Simulation summary

- KNaTe (Pnma), F on Te's site: r²SCAN+rVV10 with HSE06 band edges 300 K emission peak width (FWHM) for capture of a VBM hole by the 0 charge state 0.42 eV
- SrSiN2 (P21/c), O on N's site, site 4e at 0.29 0.09 0.92: r²SCAN with HSE06 band edges (remark: further charges may be stable) 300 K emission peak width (FWHM) for capture of a VBM hole by the -1 charge state 0.67 eV
- CdMgTe2 (#115), Te_{i}: r²SCAN+rVV10 with HSE06 band edges full width at half maximum of the emission band at 300 K for electron capture at charge +1 0.28 eV
- AgCuHgSiSe4 (I-4), Si vacancy: r²SCAN with HSE06 band edges (remark: further charges may be stable) 300 K emission peak width (FWHM) for capture of a VBM hole by the +1 charge state 0.24 eV
- ZnPtF6 (R-3), interstitial F: r²SCAN with HSE06 band edges (remark: further charges may be stable) full width at half maximum of the emission band at 300 K for electron capture at charge 0 0.57 eV
- BaTe (#194), V_{Ba}: r²SCAN+rVV10 with HSE06 band edges full width at half maximum of the emission band at 300 K for electron capture at charge -1 0.28 eV
- CrSrO4 (#88), V_{O}: r²SCAN with HSE06 band edges (remark: further charges may be stable) 300 K emission peak width (FWHM) for capture of a VBM hole by the +1 charge state 0.58 eV